{"formula": "Pd(001) on top of BaWO₄(001)", "xc": "r2SCAN+rVV10 with HSE06 band edges", "electron barrier [eV]": 2.54}
{"formula": "I-42d CuGaSe2(103) on I-42d AgAlS2(103)", "xc": "HSE06", "remark": "not checked against measurements", "valence offset (film less substrate) [eV]": 1.18, "conduction offset (film less substrate) [eV]": -0.64}